Simulation summary

At the r2SCAN meta-GGA level, Cu on the Si site at the (101) twin boundary in MnP-type NiSi (most stable site, one solute atom per 1.01 nm²) shows a shortest Cu-Ni distance from the solute of 2.47 Å, a shortest Cu-Si distance from the solute of 2.52 Å, a net Bader charge of the Cu solute of 0.05 e and a Voronoi volume of the Cu solute of 13.2 Å³.